DFT results

r2SCAN meta-GGA gives NiNb$_{4}$Se$_{8}$ [P6$_{3}$/mmc] a formation enthalpy of -0.95 eV per atom.

r2SCAN meta-GGA gives Mg$_{3}$Pd$_{13}$ [Amm2] a formation enthalpy of -0.35 eV per atom.

r2SCAN meta-GGA gives Zr$_{4}$InGaC$_{2}$ [P-6m2] a formation enthalpy of -0.83 eV per atom.

r2SCAN meta-GGA gives LaCoAuGe$_{2}$ [I-4m2] a formation enthalpy of -0.57 eV per atom.

r2SCAN+rVV10 gives CaAg$_{2}$InCl$_{8}$ [P2/m] a formation enthalpy of -1.42 eV per atom.

r2SCAN+rVV10 predicts that Ag$_{2}$HgAuI$_{6}$ [P1] has a formation enthalpy of -0.17 eV per atom.

r2SCAN+rVV10 gives Rb$_{2}$NbSe$_{3}$ [P-1] a formation enthalpy of -1.27 eV per atom.

r2SCAN+U gives Ag4Co2F9 [C2/c] a formation enthalpy of -1.64 eV per atom.

r2SCAN meta-GGA gives Ba$_{5}$Re$_{3}$O$_{15}$Cl [P6$_{3}$cm] a formation enthalpy of -2.59 eV per atom.

r2SCAN meta-GGA predicts that Pt8Cu2Sn [C2/m] has a formation enthalpy of -0.18 eV per atom.

r2SCAN+U gives Li$_{4}$ZnFeO$_{6}$ [C2] a formation enthalpy of -1.71 eV per atom.

r2SCAN+rVV10 gives FrNaIn2Bi2 [P-3m1] a formation enthalpy of -0.35 eV per atom.

r2SCAN meta-GGA gives Ag8BiSe6 [R-3] a formation enthalpy of -0.12 eV per atom.

r2SCAN meta-GGA gives La$_{2}$Ni$_{3}$PtSn$_{4}$ [P-4m2] a formation enthalpy of -0.67 eV per atom.

r2SCAN meta-GGA predicts that Ca$_{2}$Rh$_{3}$IrP$_{4}$ [P-4m2] has a formation enthalpy of -0.99 eV per atom.

r2SCAN meta-GGA predicts that ZrRhAg$_{2}$ [I4/mmm] has a formation enthalpy of -0.35 eV per atom.